Simulation summary

Q: What does DFT-r2SCAN give for Ba on the Al site in YAl<sub>3</sub>N<sub>4</sub> [Cm] (alloy with ordered site occupancy, 2a crystallographic site with 4 adjacent nitrogen atoms, 1.96 Å away on average)?
A: The closest barium–nitrogen distance, charge state 0 is 2.48 angstrom, the off-centre displacement of the Ba atom at charge 0 is 0.17 angstrom, the closest barium–nitrogen distance, charge state -1 is 2.50 angstrom and the off-centre displacement of the Ba atom at charge -1 is 0.11 angstrom.

Task: estimate the DFT-HSE06 result for Ba on the In site in InN (remark: this charge state isn't settled).
Answer: closest barium–nitrogen distance, charge state +1 2.48 angstrom and off-centre displacement of the Ba atom at charge +1 0.22 angstrom